1. KAgAuBr₆ (P1, no. 1): r2SCAN+rVV10 distance between the nearest gold and bromine atoms 2.43 Å, distance between the nearest silver and bromine atoms 2.52 Å, distance between the nearest potassium and bromine atoms 3.19 Å
2. LaPd₂Bi₂ (P4/nmm, no. 129): r2SCAN+rVV10 V_zz(La) 0.89 ×10²¹ V/m², η_Q(La) 0.00, La quadrupolar coupling constant C_Q (absolute value) 4.41 MHz, La NQR frequency ν_NQR (highest line) 0.945 MHz
3. Ti₂VAl₃ (Cmmm, no. 65): DFT (r2SCAN) Drude plasma frequency 3.09 eV, Fermi velocity v_F (rms) 3.39 ×10⁵ m/s, product of resistivity and mean free path 19.3 ×10⁻¹⁶ Ω m², min. plasma freq. 2.63 eV, maximum plasma frequency 3.45 eV, ρ_0λ along the best axis 17.1 ×10⁻¹⁶ Ω m²
4. SrFeNiP2 (I-4m2): DFT (r2SCAN) mean Bader basin volume V_Bader of Sr 18.3 Å^3, mean Bader basin volume V_Bader of Fe 11.6 Å^3, mean Bader basin volume V_Bader of Ni 12.4 Å^3, mean Bader basin volume V_Bader of P 21.8 Å^3
5. FeSn3Te (Pm-3m): r2SCAN+rVV10 bulk elastic modulus 79 GPa
6. Sc6RhZn5 (Cmmm): DFT (r2SCAN) modulus of rigidity (G) 50.4 GPa, Young's modulus 127 GPa, negative ratio of transverse to axial strain 0.27, ρ 5.35 g/cc, incompressibility K 90.5 GPa, Ranganathan–Ostoja-Starzewski anisotropy index 0.80
7. V₂Te₂O₉ (P2₁/c, no. 14): DFT (r2SCAN) elastic constant C46 -1.2 GPa
8. Pd₆AlBi (P4/mmm, no. 123): DFT (r2SCAN) Im ε_inter at ħω = 0.5 eV 42, Im ε_inter at ħω = 0.75 eV 42, Im ε_inter at ħω = 1 eV 43, Im ε_inter at ħω = 1.25 eV 51, Im ε_inter at ħω = 1.5 eV 42, Im ε_inter at ħω = 2 eV 38
9. Rb₂OsCl₄F₂ (I4/mmm, no. 139): r2SCAN+rVV10 electron effective mass m* 39.00 m0
10. Y₃NiGa₂Al₃ (P6̄2m, no. 189): DFT (r2SCAN) optical reflectivity R at 450 nm 49 %, optical reflectivity R at 550 nm 51 %, optical reflectivity R at 633 nm 52 %, optical reflectivity R at 650 nm 52 %
11. C₁₂H₁₈Br₂N₂O₂ (P1̄, no. 2): r2SCAN+rVV10 shifted to the HSE06 gap real part of the refractive index at 589 nm with the electric field 26° off the a axis 1.63, index of refraction at 589 nm along a principal axis tilted 41° from b 1.89, index of refraction at 589 nm along a principal axis tilted 51° from b 2.07
12. Fr₂AgMoCl₆ (Fm3̄m, no. 225): r2SCAN+U+rVV10 size of the spin moment per molybdenum atom with spin-orbit interaction included 2.17 μ_B
13. Ca₄Ta₂O₉ (P3̄c1, no. 165): r2SCAN shifted to the HSE06 gap ordinary-ray index of refraction at a wavelength of 589 nm 1.94, refractive index at 589 nm for light polarized along c 1.88
14. MgNiIn5 (P4/mmm): DFT (r2SCAN) E_f -0.1 eV/atom
15. KScS4 (P4/nbm): hybrid DFT (HSE06) theoretical smallest valence-to-conduction band separation at the same k-point 1.93 eV, theoretical band-gap energy (incl. SOC) 1.57 eV
16. ZrTa₂Ga₄ (I4/mmm, no. 139): DFT (r2SCAN) resistivity × MFP, worst axis 43.9 ×10⁻¹⁶ Ω m²
17. AgAlSiTe₄ (I4̄, no. 82): r2SCAN+rVV10 pressure coefficient of the band gap dE_g/dP -103 meV/GPa, theoretical volumetric deformation potential of the energy gap 3.59 eV, theoretical hydrostatic deformation potential of the lowest direct gap (dE/d ln V) 0.55 eV, incompressibility K 35.0 GPa
18. CaPdZnSi₂ (I4̄m2, no. 119): DFT (r2SCAN) Im ε_inter at ħω = 3 eV 15, Im ε_inter at ħω = 5 eV 6.4
19. Sr₂CrF₈ (C2/m, no. 12): r2SCAN+U average partial charge on strontium by Bader partitioning 1.74 e, average partial charge on chromium by Bader partitioning 2.35 e, average partial charge on fluorine by Bader partitioning -0.73 e
20. ZrNbO4 (C2/m): DFT (r2SCAN) average partial charge on zirconium by Bader partitioning 2.63 e, average partial charge on niobium by Bader partitioning 2.47 e, average partial charge on oxygen by Bader partitioning -1.28 e
21. Sc₄NiIrCu₂ (R3̄m, no. 166): DFT (r2SCAN) atomic volume 17 Å³/atom
22. ordered W₀.₅Mo₀.₅Se₂ (P3̄m1, no. 164): r2SCAN+rVV10 energy above the convex hull 1 meV/atom, cohesive energy of the solid 4.89 eV/atom, ρ 7.98 g/cc, spin-orbit-corrected formation energy per atom -0.671 eV/atom
23. Ba₂Pd₆SiP (R3̄m, no. 166): DFT (r2SCAN) (remark: metallic, and in good metals electrons carry most of the heat) ratio of bulk to shear moduli (K/G) 3.57, longitudinal acoustic velocity 4.20 km s⁻¹, shear-wave speed c_s 1.90 km s⁻¹, mean acoustic wave velocity 2.14 km s⁻¹, T_Debye 232 K, minimum phonon thermal conductivity 0.59 W/m·K
24. ordered TiFe₂Ga₀.₅Al₀.₅ (P4/mmm, no. 123): DFT (r2SCAN) density of electronic states at ε_F 0.61 per eV per atom
25. Zr₃In₂Al (P4/mmm, no. 123): DFT (r2SCAN) bulk elastic modulus 103 GPa
26. Ca2Cu4Ga3Sn (P-4m2): DFT (r2SCAN) L* 87, color coordinate a* -1, CIELAB b* 10, CIELAB chroma 10
27. SrOs₂F₁₁ (I4/mcm, no. 140): DFT (r2SCAN) hole eff. mass (ab plane) 6.5 m0
28. Ca2Ni4GeSi (P-3m1): DFT (r2SCAN) number of 3d electrons per nickel atom in filled states 9.0, barycentre of the filled part of the Ni 3d band referenced to the Fermi energy -1.96 eV, number of 4s electrons per germanium atom in filled states 1.5, barycentre of the filled part of the Ge 4s band referenced to the Fermi energy -9.57 eV, number of 4p electrons per germanium atom in filled states 3.5, barycentre of the filled part of the Ge 4p band referenced to the Fermi energy -3.64 eV
29. MnGaSe₃ (Cmc2₁, no. 36): r2SCAN+rVV10 modulus of rigidity (G) 18.7 GPa, Young's modulus 48.0 GPa, negative ratio of transverse to axial strain 0.29, ρ 5.26 g/cc, incompressibility K 32.1 GPa, Ranganathan–Ostoja-Starzewski anisotropy index 2.5
30. LaMn₂C₂ (I4/mmm, no. 139): DFT (r2SCAN) bulk elastic modulus 144 GPa
31. Rb₃MoF₇ (Cm, no. 8): hybrid DFT (HSE06) theoretical smallest valence-to-conduction band separation at the same k-point 4.32 eV
32. Y2Cu15Al2 (R-3m): DFT (r2SCAN) optical dielectric constant (real part, 633 nm) -11, imaginary relative permittivity (2nk) at 633 nm 11